Sm₂MnFeO₆ (P2₁/c) by r2SCAN (remark: 4f moments left out) => net magnetic moment μ 0.0 μ_B/atom
YMgAl (R-3m) by PBEsol => net magnetic moment μ 0.0 μ_B/atom
V4SiB4 (Immm) by PBE => net magnetic moment μ 0.0 μ_B/atom
AgInSe2 (Ibam) by r²SCAN+rVV10 => net magnetic moment μ 0.0 μ_B/atom
SmOs2Si2 (I4/mmm) by r2SCAN (remark: 4f moments left out) => net magnetic moment μ 0.0 μ_B/atom
LiYZr2O6 (Pmc21) by r2SCAN => net magnetic moment μ 0.0 μ_B/atom
cubic Lu₂Ge₂O₇ by HSE06 => net magnetic moment μ 0.0 μ_B/atom
tolovkite (IrSbS) by r2SCAN => net magnetic moment μ 0.0 μ_B/atom
Cs₅(O₂)F₅ (Cmmm) by HSE06+D3 => net magnetic moment μ 0.2 μ_B/atom
Pa₂InC (P6₃/mmc) by r2SCAN (remark: the magnetic order is undecided) => net magnetic moment μ 0.2 μ_B/atom
SrZnHf2O6 (R3) by HSEsol => net magnetic moment μ 0.0 μ_B/atom
NaSc₂NbO₆ (R3) by r²SCANh => net magnetic moment μ 0.0 μ_B/atom
FeBr₃ (R3̄c) by r²SCAN+rVV10 => net magnetic moment μ 0.0 μ_B/atom
MnCo2Pt2 (C2/m) by r2SCAN => net magnetic moment μ 1.7 μ_B/atom
CaThF₆ (P6̄m2) by HSE06 => net magnetic moment μ 0.0 μ_B/atom
Re₂OsAl₄Si₂ (P4/mmm) by r2SCAN => net magnetic moment μ 0.0 μ_B/atom
CaLaNi₂C₄ (Amm2) by r2SCAN => net magnetic moment μ 0.0 μ_B/atom
CeTi₇Fe₈ (Pm3̄m) by r2SCAN => net magnetic moment μ 0.3 μ_B/atom
TlSb2AsTe2 (P-3m1) by r²SCAN+rVV10 => net magnetic moment μ 0.0 μ_B/atom
V₂SbS₄Cl₃ (P3) by r2SCAN (remark: the magnetic order is undecided) => net magnetic moment μ 0.2 μ_B/atom
CaCO3 (Pnma) by PBE => net magnetic moment μ 0.0 μ_B/atom
Ba₂LuO₃Cl (P4/nmm) by r2SCAN => net magnetic moment μ 0.0 μ_B/atom
WNi₂Os (Pmmn) by r2SCAN => net magnetic moment μ 0.0 μ_B/atom
Fe₂VO₅ (Cc) by r²SCAN+U => net magnetic moment μ 0.0 μ_B/atom
Mg₂AlSi₂N₅ (P2₁) by r2SCAN => net magnetic moment μ 0.0 μ_B/atom
K₃AlO₃ (C2/m) by r2SCAN => net magnetic moment μ 0.0 μ_B/atom
Ba₂AgWO₆ (I4/m) by r2SCAN => net magnetic moment μ 0.0 μ_B/atom
ThAu₂In (Fm3̄m) by r2SCAN => net magnetic moment μ 0.0 μ_B/atom
NaMn(CO₃)₂ (P1̄) by r²SCAN+U => net magnetic moment μ 0.0 μ_B/atom
Ca₂CdP₂ (Cmc2₁) by r²SCAN+rVV10 => net magnetic moment μ 0.0 μ_B/atom
ordered Hg₀.₅Cd₀.₅S (I4̄2d) by r²SCAN+rVV10 => net magnetic moment μ 0.0 μ_B/atom
La₃BeCrS₇ (P6₃) by r2SCAN => net magnetic moment μ 0.0 μ_B/atom